With r2SCAN+D3(BJ), we obtain for Pb substituting for Ga (4-fold site) in Ga2Se3 in C2/m (1 in 12) a unit cell dimension a of 13.75 Å, a b-axis lattice constant of 3.693 Å, a lattice constant c of 10.23 Å, a ⟨dNN⟩ (dopant site, 4-fold coordination) of 2.978 Å and a change in average atomic volume of 2.494 %.
With HSE06, we obtain for a W dopant on a Mo site (W_Mo) in thallium(I) molybdate in C2 (substituted fraction x = 1/4) a calculated widest band gap in the vicinity of the Fermi level of 4.457 eV and a calculated highest occupied to lowest unoccupied eigenvalue gap of 4.457 eV.
Calculations on BaAg2GeSeS3 in Cm with SevenNet-l3i5 (machine-learned potential) yield a volume of 25 Å3/atom.
With LDA+U, we obtain for TiVO4 in P2_1/m a largest local spin magnetic moment μ_spin of 1.001 Bohr magnetons.
Calculations on calcium fluoride in Pnma with SevenNet-l3i5+D3(BJ) (machine-learned potential) yield a formation energy of -4.0 eV per atom. In the lab, CaF2 (Fm-3m) shows a formation enthalpy of -1228 kJ/mol, or -4.2425 eV/atom (298 K).
With r²SCAN, we obtain for a (100) film of Sr2CoPtO6 (about 8 Å thick, with Se for the outermost O) an electron work function of 5.7 eV.
With r²SCAN, we obtain for SrPdAgSi2 in I-4m2 a formation energy of -0.5 eV per atom.
Calculations on Pt2Ga2Al in P-3m1 with PET-OMAD-S (machine-learned potential) yield a volume of 16 Å3/atom.
With HSE03, we obtain for Tl2ZrSe3 in P21/m a calculated Eg (direct) of 0.990 eV.
With PBEsol, we obtain for LaRh4Sn6 in I-42m (remark: without LO-TO splitting) a highest optical phonon frequency at Γ of 243 cm^-1.
Calculations on the (101) surface plane of BiTeS2O in P4/nmm (11.3 Å thick) with PBEsol yield a surface energy σ of 0.4 J/m².
With PBEsol, we obtain for a (100) film of Fe2Pt2Ni5 (≈12-Å-thick layer with the outermost Ni substituted by Pd, indices in the ordered crystal's lattice basis) a mean nearest-neighbour distance of 2.479 Å, an out-of-plane distance between the outermost atoms of 10.52 Å and a substituent–host nearest-neighbor distance in the film of 2.478 Å.